DFT results

Q: What does LAK on r2SCAN geometries give for an O atom (bonded to 1 In, 1 Ga and 2 Zn; 3.04 Å from the defect) at an O vacancy (charge 0; the missing O was bonded to 1 In and 3 Zn; nearest metals Zn at 1.7 Å, Zn at 1.9 Å, In at 2.0 Å, Zn at 2.5 Å and Ga at 3.5 Å) in amorphous InGaZnO4 (remark: such values missed their lab check; a learned potential made the glass; it may ionize in a larger cell)?
A: The ¹⁷O QCC (C_Q) is -2.56 MHz.